First-principles data

formula, space group, case, method, computed band gap [eV]
Al3Ga4N4P3, Imm2, uniaxial strain ∥ [010]: +1.5%, r²SCAN+rVV10, 0.27